DFT results

According to PBEsol on HSE06 geometries, an yttrium–fluorine defect pair (Y_Zr–F_O) in ordered Hf0.5Zr0.5O2 (space group Pc) (polar orthorhombic phase, Hf and Zr in alternate (001) planes, charge -1, spin 1/2, on the O site with 1 Hf and 2 Zr at a mean 2.11 Å, about C1 symmetry, nucleus: Hf with 7 O at 2.06 to 2.23 Å, 3.39 Å from the atom with the most spin) (remark: this charge is never the stable one) has a spin density integrated over the atom's Voronoi cell of 0.026 electrons. According to HSE06, a lanthanum–lanthanum defect pair (La_Zr–La_Zr) in monoclinic ZrO2 (space group P21/c) (charge -1, spin 1/2, about C1 symmetry, nucleus: Zr with 7 O at 2.07 to 2.20 Å, 2.18 Å from the atom with the most spin) (remark: this charge is never the stable one) has a spin density integrated over the atom's Voronoi cell of -0.016 electrons, a s-orbital spin population in the atom's PAW sphere of -0.003 electrons, a PAW-sphere p spin population of the atom of -0.001 electrons and an integrated d spin density inside the atomic PAW sphere of -0.012 electrons. According to PBEsol on HSE06 geometries, a nickel-for-titanium substitution (Ni_Ti) in anatase (TiO2) (charge +1, spin 1/2, about Cs symmetry, nucleus: Ni with 6 O at 1.84 to 1.88 Å, part of the defect, 1.84 Å from the atom with the most spin) (remark: a lower, rearranged state exists) has a spin density integrated over the atom's Voronoi cell of 0.080 electrons. According to r²SCAN on HSE06 geometries, a sodium–gold defect pair (Na_i–Au_Si) in Si (charge -1, spin 1/2, about C1 symmetry, nucleus: Si with 4 Si at 2.35 to 2.36 Å, 5.89 Å from the atom with the most spin) has a spin density integrated over the atom's Voronoi cell of 0.034 electrons. According to PBEsol on HSE06 geometries, a strontium-for-hafnium substitution (Sr_Hf) in o-HfO2 (space group Pca21) (charge -1, spin 1/2, about C1 symmetry, nucleus: Hf with 7 O at 2.01 to 2.32 Å, 2.08 Å from the atom with the most spin) (remark: this charge is never the stable one; the electron may be partly the host's own) has a spin density integrated over the atom's Voronoi cell of -0.007 electrons. At the PBEsol on HSE06 geometries level, a phosphorus–boron defect pair (P_C–B_C) in 4H-SiC (4H polytype, charge +1, spin 1/2, on the quasi-cubic site of C and the quasi-cubic site of C, about C1 symmetry, nucleus: Si with 2 C at 1.84 to 1.85 Å, 1 B at 1.93 Å and 1 P at 2.17 Å, 1.93 Å from the atom with the most spin) shows a spin density integrated over the atom's Voronoi cell of 0.036 electrons. At the PBEsol on HSE06 geometries level, N on O's site next to Zr on La's site in hexagonal La2O3 (space group P-3m1) (charge +1, spin 1/2, on the O site with 6 La at a mean 2.73 Å, about C1 symmetry, nucleus: La with 6 O at 2.36 to 2.76 Å and 1 N at 2.81 Å, 2.81 Å from the atom with the most spin) (remark: this charge is never the stable one) shows a spin density integrated over the atom's Voronoi cell of 0.014 electrons. At the DD-PBE0 on HSE06 geometries level, a tantalum-for-aluminum substitution (Ta_Al) in AlN (charge 0, spin 1, about C3v symmetry, nucleus: Al with 4 N at 1.87 to 1.91 Å, 3.31 Å from the atom with the most spin, mean of 3 alike) shows a spin density integrated over the atom's Voronoi cell of 0.013 electrons. According to DD-PBE0 on HSE06 geometries, a gold-for-silicon substitution (Au_Si) in zinc-blende Si0.5Ge0.5 (space group F-43m) (an ordered alloy, charge +1, spin 1, about C1 symmetry, nucleus: Si with 4 Ge at 2.38 to 2.40 Å, 3.99 Å from the atom with the most spin) (remark: the ground state is unsure) has a spin density integrated over the atom's Voronoi cell of 0.038 electrons. At the HSE06 level, vanadium on a lattice site in C (space group Fd-3m) (charge 0, spin 1/2, about D2d symmetry, nucleus: V with 12 C at 1.81 to 2.58 Å, part of the defect and with the most spin) shows a spin density integrated over the atom's Voronoi cell of 0.914 electrons, a s-orbital spin population in the atom's PAW sphere of 0.010 electrons, a PAW-sphere p spin population of the atom of -0.003 electrons and an integrated d spin density inside the atomic PAW sphere of 0.933 electrons. At the r²SCAN on HSE06 geometries level, a nickel-for-tin substitution (Ni_Sn) in rutile SnO2 (space group P42/mnm) (charge +1, spin 1/2, about C2v symmetry, nucleus: Sn with 6 O at 2.06 to 2.09 Å, 4.89 Å from the atom with the most spin, mean of 4 alike) shows a spin density integrated over the atom's Voronoi cell of 0.000 electrons. According to r²SCAN on HSE06 geometries, a vacancy–tellurium defect pair (V_Ga–Te_P) in GaP (charge -1, spin 1/2, about Cs symmetry, nucleus: Ga with 4 P at 2.35 to 2.38 Å, 2.35 Å from the atom with the most spin) has a spin density integrated over the atom's Voronoi cell of 0.003 electrons. At the PBEsol on HSE06 geometries level, a fluorine–zirconium defect pair (F_i–Zr_Si) in alpha-quartz SiO2 (charge 0, spin 1/2, about C1 symmetry, nucleus: Si with 4 O at 1.61 Å, 3.32 Å from the atom with the most spin) shows a spin density integrated over the atom's Voronoi cell of 0.000 electrons.